Simulation summary

Within PW6B95-D3(BJ)//ωB97X-D3(BJ), the gas-phase reaction HfCpCl3 + SiH(NH2)3 → HfHCpCl2 + SiCl(NH2)3 (second reactant: a molecular model of a hydride on nitride; surface modeled: silicon nitride) (remark: not checked against measurements; the saddle lies below the separated products; another of the model's groups binds in the highest saddle, which may lie too low) is found to have a singlet TS enthalpy relative to isolated reactants (T = 298 K) of 1.8 kJ/mol.
Within PBE0-D3(BJ), the gas-phase reaction TeH(OMe) → Te + MeOH (remark: not checked against measurements; the products need a change of spin) is found to have a ΔH‡_298K for a single step of 155.2 kJ/mol and a ΔS^‡ for one step at 298 K, 1 bar of -7 J/(mol K).
the gas-phase ligand exchange Al(C2H5)3 + SiH2Cl2 → Al(C2H5)2Cl + SiH2ClCH2CH3 was studied in ωB97M-V//ωB97X-D3(BJ) (remark: not checked against measurements), where its singlet TS enthalpy relative to isolated reactants (T = 298 K) equals 42.0 kJ/mol.
the gas-phase reaction Al(EtCp)Cl2 → AlHCl2 + cyclo[C(CHCH3)CHCHCHCH] was studied in ωB97M-V//PBE0-D3(BJ) (remark: this method missed its lab check on main-group barriers; a bond opens before this saddle, over an unknown barrier), where its activation enthalpy ΔH‡ at 298 K, one step equals 200.5 kJ/mol.
the gas-phase oxidative addition RhCl(CO) + HCl → RhHCl2(CO) was studied in r²SCAN-D4//ωB97X-D3(BJ) (remark: the same calculation in ωB97M-V missed its lab check on activation energies), where its H(TS) − H(separated reactants) at 298 K on the triplet (S = 1) surface equals 3.2 kJ/mol.
Within r²SCAN-D4//PBE0-D3(BJ), the gas-phase reaction Hf(NEt2)4 + NH3 → Hf(NH2)(NEt2)3 + HNEt2 (remark: not checked against measurements; the barrier from the reactants' complex may be much higher) is found to have a ΔH‡ (298 K), one step, relative to separated reactants of 9.1 kJ/mol.
the gas-phase reaction GaMe2(O2CH) → GaHMe2 + CO2 was studied in ωB97M-V//PBE0-D3(BJ) (remark: not checked against measurements), where its ΔH‡_298K for a single step equals 152.9 kJ/mol, its activation Gibbs energy ΔG‡ at 298 K and 1 bar for a single step equals 150 kJ/mol, its activation Gibbs energy ΔG‡ at 500 K and 1 bar for a single step equals 149 kJ/mol and its activation Gibbs energy ΔG‡ at 700 K and 1 bar for a single step equals 148 kJ/mol.
Within ωB97M(2)//PBE0-D3(BJ), the gas-phase reaction B(OiPr)3 → BH(OiPr)2 + Me2CO (remark: not checked against measurements) is found to have a ΔH‡_298K for a single step of 276.1 kJ/mol.
the gas-phase reaction InMe3 + H2O → InMe2(OH) + CH4 was studied in r²SCAN-D4//PBE0-D3(BJ) (remark: not checked against measurements; the barrier from the reactants' complex may be much higher), where its ΔH‡ (298 K), one step, relative to separated reactants equals 18.1 kJ/mol.
the gas-phase ligand exchange WH2Cp2 + Al(CH3)3 → WH(CH3)Cp2 + AlH(CH3)2 was studied in PW6B95-D3(BJ)//ωB97X-D3(BJ) (remark: not checked against measurements), where its singlet TS enthalpy relative to isolated reactants (T = 298 K) equals 134.5 kJ/mol.
Within ωB97M-V//ωB97X-D3(BJ), the gas-phase silylation reaction Al(C₂H₅)₃ + Si₂H₆ → Al(C₂H₅)₂(SiH₃) + SiH₃CH₂CH₃ (remark: not checked against measurements) is found to have a singlet TS enthalpy relative to isolated reactants (T = 298 K) of 117.5 kJ/mol.
the gas-phase reaction Si(OCH3)3(CH2CH2CH3) + HOSiH2OSiH2OH → Si(OCH3)2(CH2CH2CH3)(OSiH2OSiH2OH) + CH3OH (second reactant: a molecular model of a pair of neighbouring silanols; surface modeled: silica) was studied in PW6B95-D3(BJ)//ωB97X-D3(BJ) (remark: not checked against measurements; a proton relay through the neighboring OH wasn't searched, and can be far lower), where its singlet TS enthalpy relative to isolated reactants (T = 298 K) equals 54.8 kJ/mol.